Mg2GeO4 (magnesium orthogermanate) (space group Imma, No. 74); DFT (PBEsol); formation energy -2.37 eV/atom
Ag2 Bi1 K4 Sb1 (space group Amm2, No. 38); SevenNet-l3i5 (machine-learned potential); formation energy -0.40 eV/atom
Zn2SiO4 (zinc silicate) (space group I-42d, No. 122); HSE06 hybrid DFT; formation energy -2.18 eV/atom [measured: Zn2SiO4 (R-3): formation enthalpy -1643.1 kJ/mol (298 K)]
Au4 Ca1 In2 Mg1 (space group R-3m, No. 166); SG4 (remark: doubtful: it includes the strain energy of another functional's geometry); formation energy -0.46 eV/atom
Hf1 O8 Ti1 W2 (space group Immm, No. 71); r2SCAN meta-GGA; formation energy -2.78 eV/atom
Cu4 Li1 Zn4 (space group I4/mmm, No. 139); DFT (PBEsol); formation energy -0.10 eV/atom
C4 N1 O3 Ti8 (space group R-3m, No. 166); SCAN+rVV10 (remark: doubtful: it includes the strain energy of another functional's geometry); formation energy -1.93 eV/atom
Au1 Pt2 Sn4 (space group R-3m, No. 166); r2SCAN+rVV10+SOC (remark: doubtful: it includes the strain energy of another functional's geometry); formation energy -0.41 eV/atom
Ag1 In2 Na1 S6 Zn2 (space group Pm, No. 6); r2SCAN meta-GGA; formation energy -0.85 eV/atom
Mo3 Ta4 W2 (space group P-3m1, No. 164); MS1 (remark: doubtful: it includes the strain energy of another functional's geometry); formation energy -0.15 eV/atom
Mo3 Ti1 (space group Fm-3m, No. 225); PET-OMAD-S (machine-learned potential); formation energy -0.12 eV/atom
C2 Ni1 Pd5 (space group C2, No. 5); PET-OMat-S (machine-learned potential); formation energy 0.15 eV/atom
Cs1 Mg1 Te2 Tl1 (space group C2/m, No. 12); r2SCAN meta-GGA; formation energy -0.96 eV/atom
BeAg2SnS4 (space group I-4); DFT (PBEsol); formation energy -0.46 eV/atom
Hf1 N2 Zr1 (space group P6_3/mmc, No. 194); PET-OMat-S (machine-learned potential); formation energy -1.83 eV/atom
Zr5ScSn2 (space group I4/mmm); PET-MAD-S 1.6 (machine-learned potential); formation energy -0.45 eV/atom